| crystal | system | theory | remark | adsorption energy E_ads (negative = exothermic) [eV] |
|---|---|---|---|---|
| Si2Cl6 on clean Cu(111) | coverage 1.14 × 10¹⁴ cm⁻², molecular state | rev-vdW-DF2 | the same calculation in r2SCAN+rVV10 missed its lab check; at best metastable, as a reacted form is lower in r2SCAN+rVV10 | -0.50 |